Calculated properties

| Formula | Space group | Case | Functional | Remark | Result |
|---|---|---|---|---|---|
| In2SnO5 | No. 63 | p-type transport | r2SCAN + SOC | - | Seebeck coefficient S at T = 600 K and doping concentration 1e+18 cm⁻³ 795 μV K⁻¹; Seebeck coefficient S at T = 600 K and doping concentration 1e+19 cm⁻³ 596 μV K⁻¹; Seebeck coefficient S at T = 600 K and doping concentration 1e+20 cm⁻³ 399 μV K⁻¹; Seebeck coefficient S at T = 600 K and doping concentration 1e+21 cm⁻³ 205 μV K⁻¹ |
| cubic Pb2ScTaO6 | No. 225 | conduction electrons | r2SCAN + SOC | - | Seebeck coefficient S at T = 600 K and doping concentration 1e+18 cm⁻³ -541 μV K⁻¹; Seebeck coefficient S at T = 600 K and doping concentration 1e+19 cm⁻³ -344 μV K⁻¹; Seebeck coefficient S at T = 600 K and doping concentration 1e+20 cm⁻³ -162 μV K⁻¹; Seebeck coefficient S at T = 600 K and doping concentration 1e+21 cm⁻³ -53 μV K⁻¹ |
| Y3Ag3SnS8 | No. 166 | conduction electrons | r2SCAN + SOC | The undoped crystal's own electrons and holes change the coefficient by 10 μV/K or more up to 10¹⁹ per cm³ at 600 K and up to 10¹⁹ at 900 K, and the second set's often at heavier doping and lower temperature too. Those values hang on the gap, and on giving electrons and holes the same relaxation time. r2SCAN usually makes a gap too narrow. HSE06 gives these bands a gap of 1.05 eV | Seebeck coefficient S at T = 600 K and doping concentration 1e+18 cm⁻³ -206 μV K⁻¹; Seebeck coefficient S at T = 600 K and doping concentration 1e+19 cm⁻³ -331 μV K⁻¹; Seebeck coefficient S at T = 600 K and doping concentration 1e+20 cm⁻³ -164 μV K⁻¹; Seebeck coefficient S at T = 600 K and doping concentration 1e+21 cm⁻³ -30 μV K⁻¹ |
| Ca2ZnO3 | No. 71 | p-type transport | HSE06 + SOC | - | Seebeck coefficient S at T = 600 K and doping concentration 1e+18 cm⁻³ 840 μV K⁻¹; Seebeck coefficient S at T = 600 K and doping concentration 1e+19 cm⁻³ 641 μV K⁻¹; Seebeck coefficient S at T = 600 K and doping concentration 1e+20 cm⁻³ 443 μV K⁻¹; Seebeck coefficient S at T = 600 K and doping concentration 1e+21 cm⁻³ 246 μV K⁻¹ |
| Ba3W2O9 | No. 166 | p-type transport | r2SCAN + SOC | - | Seebeck coefficient S at T = 600 K and doping concentration 1e+18 cm⁻³ 840 μV K⁻¹; Seebeck coefficient S at T = 600 K and doping concentration 1e+19 cm⁻³ 642 μV K⁻¹; Seebeck coefficient S at T = 600 K and doping concentration 1e+20 cm⁻³ 444 μV K⁻¹; Seebeck coefficient S at T = 600 K and doping concentration 1e+21 cm⁻³ 246 μV K⁻¹ |
| WO3 | Pbcn | electrons | r2SCAN + SOC | - | Seebeck coefficient S at T = 600 K and doping concentration 1e+18 cm⁻³ -599 μV K⁻¹; Seebeck coefficient S at T = 600 K and doping concentration 1e+19 cm⁻³ -402 μV K⁻¹; Seebeck coefficient S at T = 600 K and doping concentration 1e+20 cm⁻³ -211 μV K⁻¹; Seebeck coefficient S at T = 600 K and doping concentration 1e+21 cm⁻³ -57 μV K⁻¹ |
| YAgMgTe3 | No. 11 | p-type transport | HSE06 + SOC | - | Seebeck coefficient S at T = 600 K and doping concentration 1e+18 cm⁻³ 539 μV K⁻¹; Seebeck coefficient S at T = 600 K and doping concentration 1e+19 cm⁻³ 345 μV K⁻¹; Seebeck coefficient S at T = 600 K and doping concentration 1e+20 cm⁻³ 183 μV K⁻¹; Seebeck coefficient S at T = 600 K and doping concentration 1e+21 cm⁻³ 76 μV K⁻¹ |
| Sc(H2PO4)3 | No. 161 | p-type transport | r2SCAN + SOC | The holes are so heavy that they may hop rather than move in bands, which the calculation assumes | Seebeck coefficient S at T = 600 K and doping concentration 1e+18 cm⁻³ 772 μV K⁻¹; Seebeck coefficient S at T = 600 K and doping concentration 1e+19 cm⁻³ 574 μV K⁻¹; Seebeck coefficient S at T = 600 K and doping concentration 1e+20 cm⁻³ 376 μV K⁻¹; Seebeck coefficient S at T = 600 K and doping concentration 1e+21 cm⁻³ 178 μV K⁻¹ |
| LiTbO2 | Pnma | holes | DFT-HSE06 | - | Seebeck coefficient S at T = 600 K and doping concentration 1e+18 cm⁻³ 861 μV K⁻¹; Seebeck coefficient S at T = 600 K and doping concentration 1e+19 cm⁻³ 663 μV K⁻¹; Seebeck coefficient S at T = 600 K and doping concentration 1e+20 cm⁻³ 464 μV K⁻¹; Seebeck coefficient S at T = 600 K and doping concentration 1e+21 cm⁻³ 266 μV K⁻¹ |
| RbBe2(BO3)F2 | No. 167 | conduction electrons | HSE06 + SOC | - | Seebeck coefficient S at T = 600 K and doping concentration 1e+18 cm⁻³ -507 μV K⁻¹; Seebeck coefficient S at T = 600 K and doping concentration 1e+19 cm⁻³ -312 μV K⁻¹; Seebeck coefficient S at T = 600 K and doping concentration 1e+20 cm⁻³ -137 μV K⁻¹ |
| SrTa2V2O11 | Cm | holes | r2SCAN + SOC | - | Seebeck coefficient S at T = 600 K and doping concentration 1e+18 cm⁻³ 770 μV K⁻¹; Seebeck coefficient S at T = 600 K and doping concentration 1e+19 cm⁻³ 572 μV K⁻¹; Seebeck coefficient S at T = 600 K and doping concentration 1e+20 cm⁻³ 375 μV K⁻¹; Seebeck coefficient S at T = 600 K and doping concentration 1e+21 cm⁻³ 190 μV K⁻¹ |
| In2GaAs3 | I-4m2 | holes | r2SCAN + SOC | The undoped crystal's own electrons and holes change the coefficient by 10 μV/K or more up to 10¹⁹ per cm³ at 600 K and up to 10¹⁹ at 900 K, and the second set's often at heavier doping and lower temperature too. Those values, of which some even have their sign reversed, hang on the gap, and on giving electrons and holes the same relaxation time. r2SCAN usually makes a gap too narrow. HSE06 gives these bands a gap of 0.49 eV | Seebeck coefficient S at T = 600 K and doping concentration 1e+18 cm⁻³ -15 μV K⁻¹; Seebeck coefficient S at T = 600 K and doping concentration 1e+19 cm⁻³ 325 μV K⁻¹; Seebeck coefficient S at T = 600 K and doping concentration 1e+20 cm⁻³ 183 μV K⁻¹; Seebeck coefficient S at T = 600 K and doping concentration 1e+21 cm⁻³ 76 μV K⁻¹ |
| Cs2Au2SnS4 | No. 70 | p-type transport | r2SCAN + SOC | - | Seebeck coefficient S at T = 600 K and doping concentration 1e+18 cm⁻³ 739 μV K⁻¹; Seebeck coefficient S at T = 600 K and doping concentration 1e+19 cm⁻³ 541 μV K⁻¹; Seebeck coefficient S at T = 600 K and doping concentration 1e+20 cm⁻³ 343 μV K⁻¹; Seebeck coefficient S at T = 600 K and doping concentration 1e+21 cm⁻³ 146 μV K⁻¹ |
| BaSrMgP2 | Cmc21 | electrons | r2SCAN + SOC | - | Seebeck coefficient S at T = 600 K and doping concentration 1e+18 cm⁻³ -496 μV K⁻¹; Seebeck coefficient S at T = 600 K and doping concentration 1e+19 cm⁻³ -301 μV K⁻¹; Seebeck coefficient S at T = 600 K and doping concentration 1e+20 cm⁻³ -129 μV K⁻¹; Seebeck coefficient S at T = 600 K and doping concentration 1e+21 cm⁻³ -63 μV K⁻¹ |
| SrNiO3 | P63mc | electrons | HSE06 + SOC | - | Seebeck coefficient S at T = 600 K and doping concentration 1e+18 cm⁻³ -790 μV K⁻¹; Seebeck coefficient S at T = 600 K and doping concentration 1e+19 cm⁻³ -592 μV K⁻¹; Seebeck coefficient S at T = 600 K and doping concentration 1e+20 cm⁻³ -394 μV K⁻¹; Seebeck coefficient S at T = 600 K and doping concentration 1e+21 cm⁻³ -202 μV K⁻¹ |
| CdSe | Fm-3m | electrons | HSE06 + SOC | - | Seebeck coefficient S at T = 600 K and doping concentration 1e+18 cm⁻³ -74 μV K⁻¹; Seebeck coefficient S at T = 600 K and doping concentration 1e+19 cm⁻³ -184 μV K⁻¹; Seebeck coefficient S at T = 600 K and doping concentration 1e+20 cm⁻³ -105 μV K⁻¹ |
| Ge5Te4Se | No. 139 | p-type transport | HSE06 + SOC | - | Seebeck coefficient S at T = 600 K and doping concentration 1e+18 cm⁻³ 240 μV K⁻¹; Seebeck coefficient S at T = 600 K and doping concentration 1e+19 cm⁻³ 274 μV K⁻¹; Seebeck coefficient S at T = 600 K and doping concentration 1e+20 cm⁻³ 169 μV K⁻¹; Seebeck coefficient S at T = 600 K and doping concentration 1e+21 cm⁻³ 62 μV K⁻¹ |
| LaAl(BO3)2 | No. 148 | conduction electrons | r2SCAN + SOC | The electrons are so heavy that they may hop rather than move in bands, which the calculation assumes | Seebeck coefficient S at T = 600 K and doping concentration 1e+18 cm⁻³ -790 μV K⁻¹; Seebeck coefficient S at T = 600 K and doping concentration 1e+19 cm⁻³ -591 μV K⁻¹; Seebeck coefficient S at T = 600 K and doping concentration 1e+20 cm⁻³ -393 μV K⁻¹; Seebeck coefficient S at T = 600 K and doping concentration 1e+21 cm⁻³ -194 μV K⁻¹ |
| MnAlSi | No. 107 | p-type transport | HSE06 + SOC | - | Seebeck coefficient S at T = 600 K and doping concentration 1e+18 cm⁻³ 736 μV K⁻¹; Seebeck coefficient S at T = 600 K and doping concentration 1e+19 cm⁻³ 538 μV K⁻¹; Seebeck coefficient S at T = 600 K and doping concentration 1e+20 cm⁻³ 341 μV K⁻¹; Seebeck coefficient S at T = 600 K and doping concentration 1e+21 cm⁻³ 162 μV K⁻¹ |
| NaLaMgWO6 | No. 12 | p-type transport | r2SCAN + SOC | - | Seebeck coefficient S at T = 600 K and doping concentration 1e+18 cm⁻³ 805 μV K⁻¹; Seebeck coefficient S at T = 600 K and doping concentration 1e+19 cm⁻³ 607 μV K⁻¹; Seebeck coefficient S at T = 600 K and doping concentration 1e+20 cm⁻³ 409 μV K⁻¹; Seebeck coefficient S at T = 600 K and doping concentration 1e+21 cm⁻³ 213 μV K⁻¹ |
| Sr2P2Se6 | P21/c | electrons | HSE06 + SOC | - | Seebeck coefficient S at T = 600 K and doping concentration 1e+18 cm⁻³ -705 μV K⁻¹; Seebeck coefficient S at T = 600 K and doping concentration 1e+19 cm⁻³ -507 μV K⁻¹; Seebeck coefficient S at T = 600 K and doping concentration 1e+20 cm⁻³ -310 μV K⁻¹; Seebeck coefficient S at T = 600 K and doping concentration 1e+21 cm⁻³ -125 μV K⁻¹ |
| BiCuO2 | No. 11 | conduction electrons | r2SCAN + SOC | The undoped crystal's own electrons and holes change the coefficient by 10 μV/K or more up to 10¹⁸ per cm³ at 900 K, and the second set's often at heavier doping and lower temperature too. Those values hang on the gap, and on giving electrons and holes the same relaxation time. r2SCAN usually makes a gap too narrow. HSE06 gives these bands a gap of 1.75 eV | Seebeck coefficient S at T = 600 K and doping concentration 1e+18 cm⁻³ -493 μV K⁻¹; Seebeck coefficient S at T = 600 K and doping concentration 1e+19 cm⁻³ -298 μV K⁻¹; Seebeck coefficient S at T = 600 K and doping concentration 1e+20 cm⁻³ -127 μV K⁻¹ |
| Na2Ba2B10O17(OH)2 | No. 5 | conduction electrons | HSE06 + SOC | - | Seebeck coefficient S at T = 600 K and doping concentration 1e+18 cm⁻³ -528 μV K⁻¹; Seebeck coefficient S at T = 600 K and doping concentration 1e+19 cm⁻³ -331 μV K⁻¹; Seebeck coefficient S at T = 600 K and doping concentration 1e+20 cm⁻³ -150 μV K⁻¹; Seebeck coefficient S at T = 600 K and doping concentration 1e+21 cm⁻³ -36 μV K⁻¹ |
| Ag2CdSiS4 | No. 121 | p-type transport | HSE06 + SOC | - | Seebeck coefficient S at T = 600 K and doping concentration 1e+18 cm⁻³ 669 μV K⁻¹; Seebeck coefficient S at T = 600 K and doping concentration 1e+19 cm⁻³ 471 μV K⁻¹; Seebeck coefficient S at T = 600 K and doping concentration 1e+20 cm⁻³ 275 μV K⁻¹; Seebeck coefficient S at T = 600 K and doping concentration 1e+21 cm⁻³ 115 μV K⁻¹ |
| Ag2MgGeS4 | No. 82 | p-type transport | r2SCAN + SOC | - | Seebeck coefficient S at T = 600 K and doping concentration 1e+18 cm⁻³ 792 μV K⁻¹; Seebeck coefficient S at T = 600 K and doping concentration 1e+19 cm⁻³ 593 μV K⁻¹; Seebeck coefficient S at T = 600 K and doping concentration 1e+20 cm⁻³ 395 μV K⁻¹; Seebeck coefficient S at T = 600 K and doping concentration 1e+21 cm⁻³ 197 μV K⁻¹ |
| CaYBiSe4 | No. 10 | conduction electrons | r2SCAN + SOC | - | Seebeck coefficient S at T = 600 K and doping concentration 1e+18 cm⁻³ -575 μV K⁻¹; Seebeck coefficient S at T = 600 K and doping concentration 1e+19 cm⁻³ -377 μV K⁻¹; Seebeck coefficient S at T = 600 K and doping concentration 1e+20 cm⁻³ -184 μV K⁻¹; Seebeck coefficient S at T = 600 K and doping concentration 1e+21 cm⁻³ -44 μV K⁻¹ |
| Ag2HgSnS4 | No. 121 | p-type transport | HSE06 + SOC | - | Seebeck coefficient S at T = 600 K and doping concentration 1e+18 cm⁻³ 660 μV K⁻¹; Seebeck coefficient S at T = 600 K and doping concentration 1e+19 cm⁻³ 463 μV K⁻¹; Seebeck coefficient S at T = 600 K and doping concentration 1e+20 cm⁻³ 273 μV K⁻¹; Seebeck coefficient S at T = 600 K and doping concentration 1e+21 cm⁻³ 126 μV K⁻¹ |
| In2Te2S | No. 44 | conduction electrons | HSE06 + SOC | - | Seebeck coefficient S at T = 600 K and doping concentration 1e+18 cm⁻³ -377 μV K⁻¹; Seebeck coefficient S at T = 600 K and doping concentration 1e+19 cm⁻³ -204 μV K⁻¹; Seebeck coefficient S at T = 600 K and doping concentration 1e+20 cm⁻³ -143 μV K⁻¹ |
| W3MoTe2Se6 | P-6m2 | electrons | HSE06 + SOC | - | Seebeck coefficient S at T = 600 K and doping concentration 1e+18 cm⁻³ -673 μV K⁻¹; Seebeck coefficient S at T = 600 K and doping concentration 1e+19 cm⁻³ -474 μV K⁻¹; Seebeck coefficient S at T = 600 K and doping concentration 1e+20 cm⁻³ -278 μV K⁻¹; Seebeck coefficient S at T = 600 K and doping concentration 1e+21 cm⁻³ -98 μV K⁻¹ |
| In4B6O15 | No. 146 | conduction electrons | HSE06 + SOC | - | Seebeck coefficient S at T = 600 K and doping concentration 1e+18 cm⁻³ -506 μV K⁻¹; Seebeck coefficient S at T = 600 K and doping concentration 1e+19 cm⁻³ -310 μV K⁻¹; Seebeck coefficient S at T = 600 K and doping concentration 1e+20 cm⁻³ -133 μV K⁻¹ |
| CaGa2TeO6 | No. 15 | conduction electrons | HSE06 + SOC | - | Seebeck coefficient S at T = 600 K and doping concentration 1e+18 cm⁻³ -698 μV K⁻¹; Seebeck coefficient S at T = 600 K and doping concentration 1e+19 cm⁻³ -500 μV K⁻¹; Seebeck coefficient S at T = 600 K and doping concentration 1e+20 cm⁻³ -302 μV K⁻¹; Seebeck coefficient S at T = 600 K and doping concentration 1e+21 cm⁻³ -110 μV K⁻¹ |
| AgAsF6 | R-3 | electrons | r2SCAN + SOC | - | Seebeck coefficient S at T = 600 K and doping concentration 1e+18 cm⁻³ -524 μV K⁻¹; Seebeck coefficient S at T = 600 K and doping concentration 1e+19 cm⁻³ -328 μV K⁻¹; Seebeck coefficient S at T = 600 K and doping concentration 1e+20 cm⁻³ -147 μV K⁻¹ |